First-principles data

Formula; Space group; Theory; Result
CrPd3Pt4; I4/mmm; r²SCAN; "abs(m_spin) on Cr (SOC) 3.04 Bohr magnetons; total spin moment M_spin with spin–orbit coupling (SOC) 3.61 μB per formula unit"
triclinic Na2Ni(SeO4)2·2H2O; P-1; r2SCAN+U; "logarithmic derivative of the magnetic moment with respect to volume -0.02; bulk modulus −V(∂P/∂V) 48.6 GPa"
orthorhombic V3WFe2; Cmmm; r²SCAN; "average Bader charge of V 0.78 e; average Bader charge of W -0.94 e; average Bader charge of Fe -0.69 e"
tetragonal In2GeS; I-42d; r2SCAN+rVV10; enthalpy of formation -0.33 eV atom⁻¹
monoclinic Ti5WC5; C2/m; r²SCAN; "average Bader charge of Ti 1.53 e; average Bader charge of W 1.78 e; average Bader charge of C -1.89 e"
orthorhombic Ru4Ga3Al; Pmmm; r²SCAN; "G 108 GPa; Young's modulus of elasticity 280 GPa; Poisson's ratio ν 0.29; D_calc 9.91 g/cc; bulk modulus −V(∂P/∂V) 226 GPa; elastic anisotropy index Aᵁ 0.25"
orthorhombic Sc6Ga2Al; Immm; r²SCAN; "interband part of Im ε(ω) at a photon energy of 0.5 eV 39; interband part of Im ε(ω) at a photon energy of 0.75 eV 46; interband part of Im ε(ω) at a photon energy of 1 eV 45; interband part of Im ε(ω) at a photon energy of 1.25 eV 38; interband part of Im ε(ω) at a photon energy of 1.5 eV 27; interband part of Im ε(ω) at a photon energy of 2 eV 16"
orthorhombic PtAu6In; Amm2; r²SCAN; "interband part of Im ε(ω) at a photon energy of 3 eV 8.3; interband part of Im ε(ω) at a photon energy of 5 eV 5.5"